Crystal	System	Functional	Remark	Overall energy barrier (largest increase from any state to a subsequent one, including desorption) [eV]
amorphous SiO2 with 4.1 F per nm²	etch step (*O)SiF3 + FNO(g) → *ONO + SiF4(g) (FNO breaking the last Si-O back bond; once the site has reacted with 2 HF), at the Si that starts bonded to F at 1.56, F at 1.57, F at 1.57 and O at 1.60 Å, whose 1.60 Å bond breaks, 1.45 nm² cell	HSE06-D3(BJ)//r²SCAN+rVV10 with a ωB97M-V cluster correction	r2SCAN+rVV10 missed its lab check on barriers; a better way to the gas may need less; a lower path may exist; one patch of a glass that a learned potential made; one site of one small amorphous model; the surface is metastable, as it has a lower form	0.68